We ran rev-vdW-DF2 on ligand dissociation Al(CH₂CHCH₂)(N(CH₃)₂)* → Al(CH₂CHCH₂)* + N(CH₃)₂* on the Al/Rh-terminated (110) facet of RhAl (remark: this method missed its lab check) and found that its reaction barrier measured from the adsorbed reactant is 0.91 eV.
We ran optB88-vdW//rev-vdW-DF2 on C₂H₄* → 2 CH₂* on Al-terminated RuAl(100) (remark: the same calculation in rev-vdW-DF2 missed its lab check) and found that its reaction barrier measured from the adsorbed reactant is 2.13 eV and its TS energy vs. gas-phase reactant is 1.11 eV.